First-principles data

[PET-OMat-S (machine-learned potential)] V3Te4 (space group R-3, No. 148) (remark: doubtful: the cell is unstable against strain in DFT): C11 = 32.86 GPa, C12 = 37.83 GPa, C13 = 23.94 GPa, C33 = 54.99 GPa, C44 = -7.66 GPa
[MS-PBEl] Nb3TaMo4 (space group P4/mmm): DOS near EF (about ±0.2 eV) = 0.629 states/eV per atom